Calculated properties

C6* chain scission to CCCC* and C2* over Si-terminated CoSi$_2$(111), chain-C6: a chain of bare carbon atoms / r²SCAN+rVV10//rev-vdW-DF2 (remark: the same calculation in rev-vdW-DF2 missed its lab check; the surface itself rearranges) / barrier height from the adsorbed reactant to the transition state 1.24 eV
isolated As⁰–Y⁰ atom pair, ΔE = E$_{pair}$ − ΣE_atom, lowest electronic state identified / scalar-relativistic LDA (remark: not checked against measurements) / interaction potential at an internuclear distance of 2.2 Å -3.684 eV
gas-phase ion-pair formation e⁻ + TaEtCl3 → TaCl3⁻ + C2H5⁺ + e⁻ / r²SCAN-D4//ωB97X-D3(BJ) (remark: not checked against measurements; a ground state's spin is unsure) / thermodynamic threshold energy at 0 K 9.57 eV
stepped (0001) surface of 4H-SiC (bilayer step height), all other surface sites capped by H, reaction SiH2Cl2(g) → SiHCl2* + H* (dissociative adsorption; SiHCl2 goes to the C atom and H to the Si atom) at an atom of a step's edge and the lower terrace's nearest (bare C and bare Si), cell cross-section 2.62 nm² parallel to the surface / rev-vdW-DF2//r²SCAN+rVV10 (remark: r2SCAN+rVV10 missed its lab check on barriers; a barrierless path may exist; a lower path may exist) / forward reaction barrier from the adsorbed state 0.07 eV / transition-state energy relative to the separated reactants -0.46 eV / reverse barrier height E$_b$,rev 2.78 eV / maximum uphill energy along the reaction pathway, from any state to any later one 0.07 eV